[DFT-r2SCAN] Hf6NiGa2 (space group P-62m): resistivity times mean free path along worst axis = 36.0 ×10⁻¹⁶ Ω m²
[DFT-r2SCAN] VNi2PdPt (space group P21/m): resistivity times mean free path along worst axis = 29.1 ×10⁻¹⁶ Ω m²
[DFT-r2SCAN] Eu4Ge4O11 (space group Cmm2): resistivity times mean free path along worst axis = 105 ×10⁻¹⁶ Ω m², spin polarisation of current = -45 %
[DFT-r2SCAN] Ag5Au12Al2 (space group Immm): resistivity times mean free path along worst axis = 14.7 ×10⁻¹⁶ Ω m²
[DFT-r2SCAN] SrScB12 (space group P4/mmm): resistivity times mean free path along worst axis = 55.6 ×10⁻¹⁶ Ω m²
[DFT-r2SCAN] YPdZn (space group P-62m): resistivity times mean free path along worst axis = 21.3 ×10⁻¹⁶ Ω m²
[DFT-r2SCAN] CaCu2Ga (space group P63/mmc): resistivity times mean free path along worst axis = 31.8 ×10⁻¹⁶ Ω m²
[DFT-r2SCAN] Ag3In5 (space group P6_3/mcm): resistivity times mean free path along worst axis = 18.7 ×10⁻¹⁶ Ω m²
[DFT-r2SCAN] Ti3TaRu4 (space group I4/mmm): resistivity times mean free path along worst axis = 16.0 ×10⁻¹⁶ Ω m²
[DFT-r2SCAN] SrAgGa3 (space group I4mm): resistivity times mean free path along worst axis = 17.2 ×10⁻¹⁶ Ω m²
[DFT-r2SCAN] Sc6SnS4 (space group Cmcm): resistivity times mean free path along worst axis = 40.6 ×10⁻¹⁶ Ω m²
[r2SCAN+rVV10] Ag2VSe4 (space group P-42m): resistivity times mean free path along worst axis = 33.6 ×10⁻¹⁶ Ω m²
[DFT-r2SCAN] Ti3Rh2In3 (space group P-62m): resistivity times mean free path along worst axis = 46.2 ×10⁻¹⁶ Ω m²
[DFT-r2SCAN] TiNi14Ga (space group P4/mmm): resistivity times mean free path along worst axis = 15.1 ×10⁻¹⁶ Ω m², spin polarisation of current = 46 %
[DFT-r2SCAN] Zr2Se3 (space group C2/c): resistivity times mean free path along worst axis = 47.3 ×10⁻¹⁶ Ω m²
[DFT-r2SCAN] La4Pt3Si (space group Pmm2): resistivity times mean free path along worst axis = 55.7 ×10⁻¹⁶ Ω m²
[DFT-r2SCAN] SrRh5Sb3 (space group Cmcm): resistivity times mean free path along worst axis = 53.2 ×10⁻¹⁶ Ω m²
[DFT-r2SCAN] FeZn4 (space group I4/m): resistivity times mean free path along worst axis = 16.3 ×10⁻¹⁶ Ω m²
[DFT-r2SCAN] ZrCoZn4 (space group Pmma): resistivity times mean free path along worst axis = 32.4 ×10⁻¹⁶ Ω m²
[DFT-r2SCAN] La3Al2Si4 (space group C2/m): resistivity times mean free path along worst axis = 23.8 ×10⁻¹⁶ Ω m²
[DFT-r2SCAN] SrMnRuGe2 (space group I-4m2): resistivity times mean free path along worst axis = 30.0 ×10⁻¹⁶ Ω m², spin polarisation of current = 5 %
[DFT-r2SCAN] LiAgAl (space group P3m1): resistivity times mean free path along worst axis = 20.1 ×10⁻¹⁶ Ω m²
[DFT-r2SCAN] GaTi4N3 (space group P6_3/mmc): resistivity times mean free path along worst axis = 50.8 ×10⁻¹⁶ Ω m²
[DFT-r2SCAN] Nb2Te (space group C2/m): resistivity times mean free path along worst axis = 40.5 ×10⁻¹⁶ Ω m²
[DFT-r2SCAN] YNi3Cu9 (space group C2/m): resistivity times mean free path along worst axis = 13.6 ×10⁻¹⁶ Ω m²
[DFT-r2SCAN] Au8In2Bi (space group P-1): resistivity times mean free path along worst axis = 23.3 ×10⁻¹⁶ Ω m²
[DFT-r2SCAN] Ba7Sr2 (space group P-62m): resistivity times mean free path along worst axis = 98.5 ×10⁻¹⁶ Ω m²
[DFT-r2SCAN] Sr2Fe4CP3 (space group Amm2): resistivity times mean free path along worst axis = 112 ×10⁻¹⁶ Ω m²
[r2SCAN+rVV10] Ag3Te2 (space group P-42_1m): resistivity times mean free path along worst axis = 24.3 ×10⁻¹⁶ Ω m²
[DFT-r2SCAN] NiZn2In (space group Cmcm): resistivity times mean free path along worst axis = 18.6 ×10⁻¹⁶ Ω m²
[DFT-r2SCAN] LaAl4 (space group I4/mmm): resistivity times mean free path along worst axis = 15.2 ×10⁻¹⁶ Ω m²
[DFT-r2SCAN] MgNi2Si (space group Pnma): resistivity times mean free path along worst axis = 27.2 ×10⁻¹⁶ Ω m²